First-principles data

r²SCAN predicts that an extra V atom in amorphous Ru37Ta37N26 (relaxed from the largest voids, mean over sites) (remark: a learned potential made the glass) has a QB(V) at the TS of the lowest-Ea hop of 1.18 e, a Bader volume of V at the saddle point of the lowest-barrier hop of 9.8 Å^3, a magnetic moment on V at the transition state for the lowest-energy-barrier hop of 0.3 μ_B and a distance from V to its nearest atom at the easiest hop's saddle of 1.94 Å.